DFT results

LAK on r2SCAN geometries run on a-InGaZnO (In:Ga:Zn = 3:1:1), O atom (bonded to 3 In; 3.97 Å from the defect) at interstitial H (charge -1; as H on metal; nearest metals Zn at 1.6 Å, In at 2.3 Å, In at 2.6 Å, Zn at 3.7 Å and Ga at 3.7 Å) (remark: such values missed their lab check; a learned potential made the glass; usually not the lowest form at this charge; includes a lasting rearrangement of the glass) finished: C_Q(¹⁷O) = 3.12 MHz
HSE06 on r2SCAN geometries run on amorphous Ga-Zn-O with Ga:Zn = 2:1, O atom (bonded to 1 Ga and 2 Zn; 2.96 Å from the defect) at interstitial H (charge -1; as a hydroxyl; nearest metals Ga at 2.4 Å, Zn at 2.5 Å, Zn at 2.6 Å, Zn at 2.6 Å and Ga at 2.7 Å) (remark: such values missed their lab check; a learned potential made the glass; metals trap two of the electrons; includes a lasting rearrangement of the glass) finished: C_Q(¹⁷O) = 4.95 MHz
HSE06 on r2SCAN geometries run on amorphous In-Zn-O with In:Zn = 1:1, O atom (bonded to 2 In and 2 Zn; 3.97 Å from the defect) at interstitial H (charge +1; as a hydroxyl; nearest metals In at 2.6 Å, In at 2.7 Å, In at 2.8 Å, Zn at 3.0 Å and In at 3.1 Å) (remark: such values missed their lab check; a learned potential made the glass) finished: C_Q(¹⁷O) = 3.30 MHz
LAK on r2SCAN geometries run on amorphous In-Ga-Zn oxide (In:Ga:Zn = 1:1:2), O atom (bonded to 3 In and 1 Ga; to 3 In and 1 Zn without the defect; 3.61 Å from the defect) at an O vacancy holding one H (charge -1; as H on metal; the missing O was bonded to 1 In, 1 Ga and 2 Zn; nearest metals In at 1.7 Å, Zn at 2.1 Å, Zn at 2.2 Å, Ga at 2.6 Å and Ga at 3.5 Å) (remark: such values missed their lab check; a learned potential made the glass; metals trap two of the electrons, and in HSE06 such forms are almost never as stable as charge +1) finished: C_Q(¹⁷O) = 2.53 MHz
r2SCAN with semicore states run on a-InGaZnO (In:Ga:Zn = 1:4:1), O atom (bonded to 1 In and 2 Ga at 1.87 to 2.02 Å), no defects, quench #6 (remark: such values missed their lab check; a learned potential made the glass) finished: C_Q(¹⁷O) = 6.27 MHz
LAK on r2SCAN geometries run on a-InGaZnO (In:Ga:Zn = 3:2:1), O atom (bonded to 2 In and 1 Ga; 2.99 Å from the defect) at an O vacancy holding one H (charge -1; as H on metal; the missing O was bonded to 1 In, 1 Ga and 2 Zn; nearest metals Ga at 1.8 Å, Zn at 2.1 Å, In at 2.4 Å, Zn at 2.7 Å and Ga at 3.2 Å) (remark: such values missed their lab check; a learned potential made the glass; it may ionize in a larger cell; metals trap two of the electrons, and in HSE06 such forms are almost never as stable as charge +1) finished: C_Q(¹⁷O) = 4.43 MHz
LAK on r2SCAN geometries run on amorphous Ga-Zn-O with Ga:Zn = 5:1, O atom (bonded to 2 Ga and 1 Zn; 2.95 Å from the defect) at interstitial H (charge -1; as H on metal; nearest metals Ga at 1.6 Å, Zn at 2.0 Å, Ga at 3.1 Å, Zn at 3.1 Å and Zn at 3.2 Å) (remark: such values missed their lab check; a learned potential made the glass; usually not the lowest form at this charge; includes a lasting rearrangement of the glass) finished: C_Q(¹⁷O) = 4.05 MHz
r2SCAN meta-GGA run on a-InGaZnO (In:Ga:Zn = 2:3:1), O atom (bonded to 2 In and 1 Ga; 3.91 Å from the defect) at an O vacancy holding two H (charge +2; as one H on metal and a hydroxyl; the missing O was bonded to 2 In and 2 Ga; nearest metals Ga at 1.9 Å, Ga at 2.4 Å, In at 2.5 Å, In at 3.0 Å and In at 3.4 Å) (remark: such values missed their lab check; a learned potential made the glass) finished: C_Q(¹⁷O) = 4.31 MHz, quadrupole asymmetry parameter η = 0.47